DFT results

crystal	symmetry	theory	total magnetic moment per atom [μB/atom]
KCu4Se4	Cmmm	r2SCAN+rVV10	0.00
Li6Si2O7	P-421m	r2SCAN+rVV10	0.00